DFT results

Q: What does RPBE//rev-vdW-DF2 give for the decomposition of adsorbed CH₂NC to adsorbed CH₂ and CN over the Mo/N-terminated (001) surface of β-Mo₂N (remark: the program warned about an electronic state)?
A: The barrier height from the adsorbed reactant to the transition state is 1.14 eV.

Q: What does r²SCAN+rVV10 give for an m-ZrO₂ (010) slab in vacuum (P21/c, 6 cation layers) (1 NH₃ adsorbed on each surface per 27 Å² cell) (remark: not checked against measurements)?
A: The avg. bond length (cation layer no. 1 from the surface, top/bottom avg.) is 2.145 angstrom, the avg. bond length (cation layer no. 2 from the surface, top/bottom avg.) is 2.143 angstrom and the avg. bond length (cation layer no. 3 from the surface, top/bottom avg.) is 2.145 angstrom.

Task: estimate the transition-state theory on rev-vdW-DF2//r²SCAN+rVV10 result for bis(cyclopentadienyl)ruthenium adsorbed on a full inhibitor layer of 3-hexyne (bound by hexyne → C6H9* + ½ H2; 2.8 per nm²) on clean TiN(100) (A = 1.78 nm², P = 10 Pa) (remark: not checked against measurements; its electronic state is in doubt; with estimated vibrations).
Answer: log10(θ) at adsorption-desorption equilibrium for the intact molecule, 250 °C, reactions ignored -7.9

Q: What does rev-vdW-DF2 give for the reaction 31/2 [NiCl2]2(g) + 7 H2(g) + 12 SiH4(g) → Ni31Si12(s) + 62 HCl(g) (remark: this method missed its lab check, putting depositions too far uphill)?
A: The ΔEel for the reaction is -50.74 eV, the ΔrG at 200 °C, pi = 1 bar for every gas is -62.74 eV, the ΔrG at 300 °C, pi = 1 bar for every gas is -65.15 eV and the ΔrG at 400 °C, pi = 1 bar for every gas is -67.60 eV.

Task: estimate the r²SCAN+rVV10 result for a surface O atom (bonded to Si, and to Si of the adsorbate; 0.4 Å below the adsorbate-free surface's top heavy atom) beside the adsorbed product of the step O-H* + SiMe2(NMe2)2 → O-SiMe(NMe2)2* + CH4 on amorphous SiO₂ surface with OH at an areal density of 4.1 nm⁻² (surface concentration Γ = 0.69 nm⁻²) (remark: one small patch, and a learned potential made the glass; the surface is metastable, as it has a lower form; the product may have lower forms).
Answer: d_O-Si 1.60 angstrom and distance from surface O to the bonded Si atom of the adsorbate 1.64 angstrom

Task: estimate the scalar-relativistic r²SCAN result for the Ar + Cs system (two neutral atoms in free space) (lowest state found, E_int/Vnn, with Vnn the nuclear repulsion energy) (remark: not checked against measurements).
Answer: screening function at an interatomic distance of 3.25 Å 2.85e-05, screening function at an interatomic distance of 3.5 Å 1.44e-05 and screening function at an interatomic distance of 3.75 Å 8.24e-06

Task: estimate the DD-PBE0 on r²SCAN geometries result for cobalt interstitial in methylated silica glass (SiCOH) with two methyls per three silicon atoms (Fermi level in the centre of the gap) (remark: not checked against measurements; the glass is a bond-switching model; a higher charge may be more stable).
Answer: ground-state charge state 1 e

Task: estimate the DFT-r2SCAN result for magnesium at an interstitial site in Al₃YN₄ (space group Cm) (alloy with ordered site occupancies).
Answer: distance between Mg and its nearest neighbor N in the +2 charge state 2.10 angstrom and distance between Mg and its nearest neighbor N in the 0 charge state 2.09 angstrom

Q: What does PBEsol ΔSCF on r²SCAN geometries give for a vacancy–tin defect pair (V_Ga–Sn_Ga) in beta-gallium oxide (charge -2, on the Ga site with 4 O at 1.84 to 1.87 Å, atom: O with 3 Ga at 1.89 to 1.94 Å, 2.0 Å from the defect) (remark: such values missed their lab check)?
A: The ΔEB(O 1s) relative to the same site in the perfect lattice is -1.82 eV and the O 1s core-level shift with respect to the site-averaged pristine bulk value is -1.71 eV.

Task: estimate the ωB97M-V//ωB97X-D3(BJ) result for the gas-phase ion-pair formation e⁻ + WEtF5 → WEtF4⁺ + F⁻ + e⁻ (remark: not checked against measurements).
Answer: thermochemical onset at 0 K 9.13 eV

Task: estimate the r²SCAN+rVV10//rev-vdW-DF2 result for cyclo[CH(O)CHCHCHCHCH](ads) on Mo(111) (remark: the same calculation in rev-vdW-DF2 missed its lab check).
Answer: ΔEf (vs. H₂O(g), CH₄(g), H₂(g)) 4.77 eV

Q: What does r²SCAN+rVV10//rev-vdW-DF2 give for the reaction of adsorbed hfac with adsorbed NH₃ to give adsorbed Hhfac and adsorbed NH₂ on Ir(111) (Hhfac: hexafluoroacetylacetone (enol), hfac: hexafluoroacetylacetonate) (remark: the same calculation in rev-vdW-DF2 missed its lab check; a lower minimum lies just before the saddle)?
A: The Ea relative to separately adsorbed reactants is 0.83 eV.

Q: What does HSE06 on r²SCAN+rVV10 geometries give for the 180° domain wall on (21-30) in wurtzite AlN (an IDB* with a kink every 2½ cells, whose step moves those kinks, at -2% biaxial strain across the polar axis) (remark: not checked against measurements)?
A: The DW energy is 310.7 mJ/m² and the domain-wall migration barrier per unit area is 244.0 mJ/m².

Q: What does DFT-r2SCAN give for an O atom (bonded to 1 In, 1 Ga and 2 Zn; 3.43 Å from the defect) at an O vacancy (charge +2; the missing O was bonded to 1 Ga and 3 Zn; nearest metals Zn at 2.1 Å, Zn at 2.6 Å, Zn at 2.7 Å, Ga at 2.9 Å and In at 3.5 Å) in amorphous InGaZnO4 (remark: such values missed their lab check; a learned potential made the glass)?
A: The ¹⁷O quadrupole coupling constant (C_Q) is 1.89 MHz and the asymmetry parameter of the nuclear quadrupole interaction is 0.85.

Q: What does HSE06-D3//r²SCAN+rVV10 give for AuMe3(PMe3) adsorbed on hydroxylated α-Al2O3(0001), with 15.3 bridging OH per nm² (molecular adsorption, coverage 0.73 nm⁻²) (remark: not checked against measurements)?
A: The electronic adsorption energy ΔE_ads, exothermic negative is -1.27 eV.

Q: What does r²SCAN + defect scattering theory give for an aluminum vacancy in WAl₅ (space group P6₃22) (Wyckoff position 2b (Al)) (remark: not checked against measurements; only the initial slope, as a whole at.% may add far less; may not be converged with the cell's size)?
A: The average residual resistivity per at.% over crystal directions, dilute limit is 10.8 μΩ cm per at.%, the dρ_0,a/dc (c → 0) is 9.58 μΩ cm per at.% and the specific residual resistivity along the c axis (dilute limit) is 13.2 μΩ cm per at.%.